First-principles data

Hf$_{4}$GeSi (I422, #97) by r2SCAN (remark: metallic, and in good metals electrons carry most of the heat) => electronic heat conductivity λ$_{e}$ at room temperature by the Wiedemann–Franz–Lorenz law 31 W m-1 K-1, bulk modulus divided by modulus of rigidity 1.37, longitudinal sound velocity 4.88 km/s, speed of sound (transverse waves) 2.97 km/s, Debye sound velocity v$_{D}$ 3.28 km/s, Debye temperature 367 K, κ$_{min}$ 0.85 W m-1 K-1